Formula & Theory & Remark & Φ$_{Bn}$ [eV] & Φ$_{Bp}$ [eV] \\
\hline
Hf(10$\bar{1}$0) [P6$_3$/mmc] contact on SrCaSn(101) [Pnma], lattice match 2 & r2SCAN+rVV10 with HSE06 band edges & this method failed a lab check: a barrier's change between two metals on one substrate & 0.0938 & 0.525 \\
Co(0001) [P6$_3$/mmc] contact on Li$_2$CeN$_2$(0001) [P$\bar{3}$m1] & r2SCAN+rVV10 with HSE06 band edges & this method failed a lab check: a barrier's change between two metals on one substrate & 2.23 & 0.447 \\